Within r2SCAN meta-GGA, tetragonal Ta₈Au(210) surface (space group I4/mmm) is found to have a work function of 4.05 eV.
Within the study of a defect (r2SCAN+rVV10, against HSE06's band edges), substitutional P on the Se site (P_Se) in triclinic Sb₈Se₉S₃ (space group P1̄) is found to have a defect's formation energy in mid-gap, under the growth that favours it of 0.64 eV.
Within r2SCAN meta-GGA, Mg in an interstitial position (Mgᵢ) in rhombohedral NiGe₆₄ (space group R3̄m) is found to have a voltage for one added Mg atom of -0.80 V, a volume that one added Mg atom takes up of 20.5 Å³ and a change of the cell's net moment with one Mg atom added of 0.00 μB.
hexagonal Zr₃TlC₂(101̄0) surface (space group P6₃/mmc) was studied in r2SCAN meta-GGA, where its work function equals 3.53 eV.